TaAl10 in Fd-3m / DFT (r2SCAN) (remark: metallic, and in good metals electrons carry most of the heat) / ratio of bulk modulus to shear modulus 2.02 / longitudinal sound velocity v_L 6.40 km s⁻¹ / transverse elastic wave velocity v_t 3.50 km s⁻¹ / Debye sound velocity v_D 3.90 km s⁻¹ / Θ_D 446 K / κ_min 1.1 W m-1 K-1
EuV2O6 in C2/m / DFT (r2SCAN) / ratio of bulk modulus to shear modulus 1.12 / longitudinal sound velocity v_L 4.10 km s⁻¹ / transverse elastic wave velocity v_t 2.62 km s⁻¹ / Debye sound velocity v_D 2.88 km s⁻¹ / Θ_D 349 K / κ_min 0.86 W m-1 K-1
Zr5S8 in No. 166 / DFT (r2SCAN) (remark: metallic, and in good metals electrons carry most of the heat) / ratio of bulk modulus to shear modulus 1.57 / longitudinal sound velocity v_L 5.70 km s⁻¹ / transverse elastic wave velocity v_t 3.34 km s⁻¹ / Debye sound velocity v_D 3.71 km s⁻¹ / Θ_D 399 K / κ_min 0.90 W m-1 K-1
C16H10N4 in No. 5 / r2SCAN+rVV10 / ratio of bulk modulus to shear modulus 2.31 / longitudinal sound velocity v_L 3.88 km s⁻¹ / transverse elastic wave velocity v_t 2.03 km s⁻¹ / Debye sound velocity v_D 2.28 km s⁻¹ / Θ_D 323 K / κ_min 1.0 W m-1 K-1
NaBaBi in No. 189 / r2SCAN+rVV10 / ratio of bulk modulus to shear modulus 1.41 / longitudinal sound velocity v_L 3.05 km s⁻¹ / transverse elastic wave velocity v_t 1.84 km s⁻¹ / Debye sound velocity v_D 2.04 km s⁻¹ / Θ_D 183 K / κ_min 0.34 W m-1 K-1
vacancy-ordered double perovskite cesium tellurium iodide / r2SCAN+rVV10 / ratio of bulk modulus to shear modulus 1.90 / longitudinal sound velocity v_L 2.23 km s⁻¹ / transverse elastic wave velocity v_t 1.24 km s⁻¹ / Debye sound velocity v_D 1.38 km s⁻¹ / Θ_D 116 K / κ_min 0.21 W m-1 K-1
Zr4PSe5 in No. 12 / DFT (r2SCAN) (remark: metallic, and in good metals electrons carry most of the heat) / ratio of bulk modulus to shear modulus 1.54 / longitudinal sound velocity v_L 4.72 km s⁻¹ / transverse elastic wave velocity v_t 2.79 km s⁻¹ / Debye sound velocity v_D 3.09 km s⁻¹ / Θ_D 322 K / κ_min 0.70 W m-1 K-1
lithium thioantimonate in No. 121 / DFT (r2SCAN) / ratio of bulk modulus to shear modulus 2.21 / longitudinal sound velocity v_L 4.42 km s⁻¹ / transverse elastic wave velocity v_t 2.35 km s⁻¹ / Debye sound velocity v_D 2.63 km s⁻¹ / Θ_D 280 K / κ_min 0.65 W m-1 K-1
manganese tellurite in No. 62 / r2SCAN+U / ratio of bulk modulus to shear modulus 1.93 / longitudinal sound velocity v_L 4.99 km s⁻¹ / transverse elastic wave velocity v_t 2.76 km s⁻¹ / Debye sound velocity v_D 3.08 km s⁻¹ / Θ_D 389 K / κ_min 1.1 W m-1 K-1
Tl3SbS3 in No. 160 / r2SCAN+rVV10 / ratio of bulk modulus to shear modulus 2.24 / longitudinal sound velocity v_L 2.34 km s⁻¹ / transverse elastic wave velocity v_t 1.24 km s⁻¹ / Debye sound velocity v_D 1.39 km s⁻¹ / Θ_D 136 K / κ_min 0.29 W m-1 K-1
calcium pyroborate in No. 14 / DFT (r2SCAN) / ratio of bulk modulus to shear modulus 2.26 / longitudinal sound velocity v_L 7.20 km s⁻¹ / transverse elastic wave velocity v_t 3.80 km s⁻¹ / Debye sound velocity v_D 4.25 km s⁻¹ / Θ_D 555 K / κ_min 1.6 W m-1 K-1
Fe4Co3Ir in No. 123 / DFT (r2SCAN) (remark: metallic, and in good metals electrons carry most of the heat) / ratio of bulk modulus to shear modulus 1.96 / longitudinal sound velocity v_L 5.84 km s⁻¹ / transverse elastic wave velocity v_t 3.22 km s⁻¹ / Debye sound velocity v_D 3.59 km s⁻¹ / Θ_D 466 K / κ_min 1.3 W m-1 K-1